Computed values

r2SCAN predicts that a neutral missing Gd atom (v_Gd) in Lu3GdO6 (Ibca, #73) has a change in total cell magnetization due to one vacancy of -8 μB. r2SCAN predicts that Al14Ca11O32 (C2, #5) has a shear elastic modulus of 51 GPa and a Young's modulus of elasticity of 130 GPa. r2SCAN gives Ga3Co4Ge (R-3m, #166) a mass per unit volume of 9.16 g/cm³, a decomposition energy (negative if stable) of 42 meV/atom, a crystal binding energy relative to isolated atoms of 4.04 eV per atom and a DOS at the Fermi level of 0.28 per eV per atom. r2SCAN gives Al3Ir4Li (I4/mmm, #139) a magnetization M of 0.00 μB per atom. r2SCAN gives SnCa3Te4 (P4/mmm, #123) a heat of formation of -1.50 eV per atom. r2SCAN+rVV10 predicts that TaInO3 (R-3, #148) has a V/N of 16.9 Å3/atom. HSE06 predicts that BiTeO4 (Cc, #9) has a calculated energy gap of 3.87 eV. r2SCAN+rVV10 gives the (110) surface of CaZn2Al2 (I4/mmm) a work function of 3.96 eV. r2SCAN+rVV10 gives HfZnCl6 (P-31c, #163) a V/N of 24.6 Å3/atom. r2SCAN+rVV10 predicts that In4Sr (I4/mmm, #139) has a V/N of 28.6 Å3/atom. derived from a search for surface states (r2SCAN+rVV10) predicts that orthorhombic Cu2BaSe2 (remark: may differ on a face or cut of like energy) has a bulk bandgap retention at the surface with a semilocal functional of 100 %. a search for surface states (r2SCAN) predicts that SnGa4Sb2Te (I-42m, #121) (remark: may differ on a face or cut of like energy; a narrow gap among heavy atoms, without spin-orbit coupling) has a semilocal-DFT surface bandgap of 0.36 eV. r2SCAN gives Sc2MnO4 (Fd-3m, #227) an elongation of the equilibrium morphology of 1, an equilibrium crystal shape (ECS) flatness of 1, an area-weighted mean surface energy from the Wulff construction of 1.41 J/m², an energy of formation for a particle 5 nanometres in size of -3.149 eV per atom and an equilibrium morphology sphericity of 0.93. r2SCAN predicts that the (611) face of Ti4Sb3 (I-43d, #220) has a surface energy per unit area of 1.14 J/m². RPBE gives the (10-11) face of InRhCe (P-62m, #189) (slab: large) a hydrogen adsorption energy calculated with the RPBE functional of -0.36 eV. r2SCAN predicts that Th3LaS4 (C2/m, #12) has a V/N of 23.9 Å3/atom.